Calculated properties

r2SCAN on r2SCAN+rVV10 geometries predicts that a free-standing HfO2 slab (parent phase: polar orthorhombic Pca21, orientation: (001), cation layers: 8) (polar axis along c, bare slab, optimized in-plane lattice constants, areas and face labels from the as-cut cell and its polarization) (remark: not checked against measurements) has a polymorph energy of the bulk from which the slab was cut, measured from the monoclinic (P21/c) bulk of 61.7 meV per cation.
r2SCAN on r2SCAN+rVV10 geometries predicts that a free-standing (001) film of 6 cation layers cut from polar orthorhombic (Pca21) ZrO2 (polar axis c, with 2 H2O taken up on each face per 27 Å² cell, faces named by its polarization as cut) (remark: not checked against measurements) has a polymorph energy of the bulk from which the slab was cut, measured from the monoclinic (P21/c) bulk of 50.0 meV per cation.
PBEsol on r2SCAN+rVV10 geometries gives a free-standing Hf0.5Zr0.5O2 slab (parent phase: polar orthorhombic Pca21, orientation: (111), cation layers: 5) ([001] polar axis, alternating Hf/Zr cation planes, OH⁻ adsorption on the positive face and H⁺ adsorption on the negative face, 1 of each per 91 Å² (1×2) cell) (remark: not checked against measurements) a polymorph energy of the bulk from which the slab was cut, measured from the monoclinic (P21/c) bulk of 55.2 meV per cation.